Simulation summary

- Ba₆P₂N (space group P2₁/c, no. 14): r2SCAN+rVV10 single-crystal elastic constant C46 0.9 GPa
- Zn₃Fe₂Al₄O₁₂ (space group C2/m, no. 12): r2SCAN+U single-crystal elastic constant C11 367 GPa, single-crystal elastic constant C12 100 GPa, single-crystal elastic constant C13 137 GPa, single-crystal elastic constant C22 346 GPa, single-crystal elastic constant C23 144 GPa, single-crystal elastic constant C33 334 GPa
- Ca₂PtGa₆ (space group P-3m1, no. 164): DFT-r2SCAN single-crystal elastic constant C11 109 GPa, single-crystal elastic constant C12 50.8 GPa, single-crystal elastic constant C13 60.0 GPa, single-crystal elastic constant C33 121 GPa, single-crystal elastic constant C44 30.3 GPa, single-crystal elastic constant C14 -2.4 GPa
- BaSeF (space group C2/m): r2SCAN+rVV10 single-crystal elastic constant C11 82.6 GPa, single-crystal elastic constant C12 29.3 GPa, single-crystal elastic constant C13 38.2 GPa, single-crystal elastic constant C22 92.2 GPa, single-crystal elastic constant C23 33.3 GPa, single-crystal elastic constant C33 55.7 GPa
- MnTi4S8 (space group C2/m): DFT-r2SCAN single-crystal elastic constant C44 59.0 GPa, single-crystal elastic constant C55 27.9 GPa, single-crystal elastic constant C66 29.2 GPa, single-crystal elastic constant C15 0.1 GPa, single-crystal elastic constant C25 -5.4 GPa, single-crystal elastic constant C35 3.9 GPa
- SrZnIrO₅ (space group C2/c, no. 15): DFT-r2SCAN (remark: elastically unstable) single-crystal elastic constant C44 -5.0 GPa, single-crystal elastic constant C55 63.9 GPa, single-crystal elastic constant C66 -9.8 GPa, single-crystal elastic constant C15 58.8 GPa, single-crystal elastic constant C25 19.6 GPa, single-crystal elastic constant C35 -6.0 GPa
- 3R-CuGaO₂: DFT-r2SCAN single-crystal elastic constant C11 261 GPa, single-crystal elastic constant C12 92.3 GPa, single-crystal elastic constant C13 107 GPa, single-crystal elastic constant C33 516 GPa, single-crystal elastic constant C44 31.8 GPa, single-crystal elastic constant C14 2.6 GPa
- Mg2Pd4SnBi (space group R-3m): DFT-r2SCAN single-crystal elastic constant C11 169 GPa, single-crystal elastic constant C12 89.5 GPa, single-crystal elastic constant C13 80.5 GPa, single-crystal elastic constant C33 145 GPa, single-crystal elastic constant C44 27.0 GPa, single-crystal elastic constant C14 -17.9 GPa
- Hf₃MnAl₃Ge₂ (space group P-62m, no. 189): DFT-r2SCAN single-crystal elastic constant C11 215 GPa, single-crystal elastic constant C12 76.8 GPa, single-crystal elastic constant C13 87.4 GPa, single-crystal elastic constant C33 248 GPa, single-crystal elastic constant C44 117 GPa
- Pd₃InP (space group P1, no. 1): DFT-r2SCAN single-crystal elastic constant C44 35.8 GPa, single-crystal elastic constant C55 20.1 GPa, single-crystal elastic constant C66 15.2 GPa, single-crystal elastic constant C14 8.5 GPa, single-crystal elastic constant C15 18.6 GPa, single-crystal elastic constant C16 10.8 GPa
- Ba₅CaTe₆ (space group C2/m, no. 12): r2SCAN+rVV10 single-crystal elastic constant C11 57.9 GPa, single-crystal elastic constant C12 17.4 GPa, single-crystal elastic constant C13 25.0 GPa, single-crystal elastic constant C22 57.7 GPa, single-crystal elastic constant C23 24.9 GPa, single-crystal elastic constant C33 50.2 GPa
- NdMnO₃ (space group Pnma, no. 62): r2SCAN+U single-crystal elastic constant C11 152 GPa, single-crystal elastic constant C12 135 GPa, single-crystal elastic constant C13 106 GPa, single-crystal elastic constant C22 296 GPa, single-crystal elastic constant C23 137 GPa, single-crystal elastic constant C33 259 GPa
- Ba₅Sb₂OSe (space group P4/mmm, no. 123): r2SCAN+rVV10 single-crystal elastic constant C11 74.3 GPa, single-crystal elastic constant C12 20.7 GPa, single-crystal elastic constant C13 20.5 GPa, single-crystal elastic constant C33 72.7 GPa, single-crystal elastic constant C44 18.1 GPa, single-crystal elastic constant C66 24.1 GPa
- In₂IrO₆ (space group P4₂/mnm, no. 136): DFT-r2SCAN single-crystal elastic constant C11 218 GPa, single-crystal elastic constant C12 175 GPa, single-crystal elastic constant C13 144 GPa, single-crystal elastic constant C33 346 GPa, single-crystal elastic constant C44 63.9 GPa, single-crystal elastic constant C66 132 GPa
- La₂Pd₃Ge₂ (space group C2/m, no. 12): DFT-r2SCAN single-crystal elastic constant C46 -4.2 GPa
- FeCo2 (space group C2/m): DFT-r2SCAN single-crystal elastic constant C11 390 GPa, single-crystal elastic constant C12 79.4 GPa, single-crystal elastic constant C13 127 GPa, single-crystal elastic constant C22 375 GPa, single-crystal elastic constant C23 140 GPa, single-crystal elastic constant C33 328 GPa